Computed values

formula, space group, theory, K_0 [GPa]
intermetallic MnCu₃, No. 221, r2SCAN, 136
intermetallic Li₂SrAg₂, No. 123, PBEsol, 32